- MoWCo4Ni2 (space group Cmmm): DFT-PBEsol bulk modulus B0 288 GPa
- Ta3Nb3Pt2(10-10) surface (space group R32), 10.5 Å film: vdW-DF3-opt2 mean density of states in a window of roughly ±0.2 eV centred on EF 1.047 states/eV per atom
- Ti2AlN (space group R3m), Al_i^×, 28-atom cell: DFT (LDA) (remark: doubtful: the cell, or its vacuum, may be too small for this result) mean density of states in a window of roughly ±0.4 eV centred on EF 0.395 states/eV per atom
- Nb2W2S7Te (space group P3m1), Sb_Nb (3-fold site), 16.7% Sb: HSE06+D3(BJ) mean density of states in a window of roughly ±0.4 eV centred on EF 0.248 states/eV per atom
- YIn2SnSe4 (space group P2/m): DFT-r2SCAN a-axis lattice constant 7.448 Å, b lattice parameter 4.130 Å, unit-cell edge length c 7.515 Å
- Sn3Te4 (space group R-3m): r²SCAN+rVV10 mean density of states in a window of roughly ±0.4 eV centred on EF 0.462 states/eV per atom
- β′-MoO3 (space group P21/c), Te substituting for Mo (site 1 of 2), 1 in 8: GW (G0W0 from r²SCAN) computed max. energy gap near EF 2.930 eV, computed electronic gap between occupied and empty levels 2.930 eV [observed: MoO3 (Pnma): band gap 3.1 eV (n-type)]
- PdRh2Se4 (space group I41/amd): SCAN mean density of states in a window of roughly ±0.4 eV centred on EF 0.498 states/eV per atom
- RhAl6Ge2(10-10) surface (space group P-62m), 17.5 Å film: DFT-HSE06 mean density of states in a window of roughly ±0.2 eV centred on EF 0.187 states/eV per atom
- calcium squarate (CaC4O4) (space group I41/amd), (1 1 0) surface, 7.3 Å film: DFT-PBEsol electron affinity (EA) 3.69 eV
- AgAlSSe (space group Cc): DFT-HSE06 computed band gap Eg 2.73 eV
- Ca3HfTi2Ir3Ga3 (space group Imm2): DFT-PBEsol bulk modulus B0 133 GPa